DFT results

Task: estimate the DD-RSH-CAM result for a Mo substitutional on P in Ag3PSe4 (space group P-43n, no. 218) (substituted fraction x = 1/4) (remark: doubtful: a hybrid seldom loses a moment, so this one has probably kept a false state from its start).
Answer: computed maximum gap around the Fermi energy 0.703 eV, computed E_LUMO − E_HOMO 0.000 eV, total spin moment ms of the cell 0.000 Bohr magnetons and largest on-site spin moment 0.000 Bohr magnetons

Q: What does DFT-PBEsol give for Br substituting for F (site 2 of 3) in CaCrF5 (space group C2/c) (1 in 20)?
A: The computed maximum gap around the Fermi energy is 1.010 eV and the computed E_LUMO − E_HOMO is 1.010 eV.

Task: estimate the DFT (r2SCAN) result for O substituting for F in KAgF4 (space group I4/mcm) (12.5% O).
Answer: computed maximum gap around the Fermi energy 3.895 eV and computed E_LUMO − E_HOMO 1.361 eV

Task: estimate the hybrid DFT (HSE06) result for a neutral Mg monovacancy in BaMgSi (space group Pnma, no. 62) (24-atom host supercell).
Answer: computed maximum gap around the Fermi energy 0.356 eV and computed E_LUMO − E_HOMO 0.000 eV